{"compound": "shorted Hf0.5Zr0.5O2-based FeCAP (Pca21 phase, (111) orientation) with Pt(111) electrodes", "system": "6 cation planes thick, ordered alloy, fcc Pt strained to fit the film, abrupt single-domain model, polarization counted from cubic fluorite, with W in place of all the outermost cations and 1 O added for each outermost cation at its top interface, polarized away from the top interface", "method": "RPBE on r2SCAN+rVV10 geometries", "remark": "not checked against measurements; an electrode reconstructed; sensitive to spin; the film became distorted at an interface", "out-of-plane E-field in the film (negative if depolarizing) [MV/cm]": 0.7}
{"compound": "shorted Hf0.5Zr0.5O2-based FeCAP (Pca21 phase, (111) orientation) with Rh(111) electrodes", "system": "6 cation planes thick, ordered alloy, fcc Rh strained to fit the film, abrupt single-domain model, polarization counted from cubic fluorite, with 1 O added for each outermost cation at its top interface, polarized toward the top interface", "method": "LDA on r2SCAN+rVV10 geometries", "remark": "not checked against measurements", "out-of-plane E-field in the film (negative if depolarizing) [MV/cm]": 4.5}
{"compound": "a shorted capacitor of wurtzite Al0.67Sc0.33N (0001) between Pt(111) electrodes", "system": "8 cation planes thick, ordered alloy with zigzag chains of the rarer cation, fcc Pt strained to fit the film, single domain, with In in place of all the outermost cations at its top interface, polarized toward the top interface", "method": "r2SCAN+rVV10", "remark": "not checked against measurements; a band edge is near the Fermi level in r2SCAN+rVV10, so carriers may spill into the film", "out-of-plane E-field in the film (negative if depolarizing) [MV/cm]": 7.6}
{"compound": "short-circuited capacitor of tetragonal P4mm PbZr0.5Ti0.5O3(001) with Ir-terminated IrAl(001) electrodes", "system": "17 cation planes thick, ending in PbO, ordered alloy, CsCl-type IrAl strained to fit the film, abrupt single-domain model", "method": "r2SCAN+rVV10", "remark": "not checked against measurements; the electrode is strained by up to 5.7%", "out-of-plane E-field in the film (negative if depolarizing) [MV/cm]": 0.5}
{"compound": "ferroelectric Pca2_1 Hf0.5Zr0.5O2(001) film sandwiched between N-terminated TiN(111) electrodes under short-circuit conditions", "system": "8 cation layers thick, ordered alloy, rock-salt TiN strained to match the film, abrupt interfaces, single domain, polarization referenced to cubic fluorite, 1/2 extra H per outermost cation at the top interface, polarization pointing away from that interface", "method": "r2SCAN+rVV10", "remark": "not checked against measurements; an electrode reconstructed", "out-of-plane E-field in the film (negative if depolarizing) [MV/cm]": 13.2}